Computed values

[rev-vdW-DF2] hydroxylated (101) face of α-cristobalite SiO2 with 4.9 OH nm⁻² present as single silanols, band of the bend of OH bonded to Hf and Si (mixed with the Si-O stretch of OH bonded to Si; bend of OH bonded to Si; 2 modes per cell) at the reacting site before the step Hf-O-H* + Zr(NMe2)4 → Hf-O-Zr(NMe2)3* + HNMe2 (earlier: HfCl4 binds at O-H and loses Cl as HCl, then H2O replaces the grafted group's Cl with OH, releasing HCl (three times)), simulation cell of 1.6 nm² (remark: not checked against measurements): IR band intensity per simulation cell (electric field along the surface normal) = 15 km/mol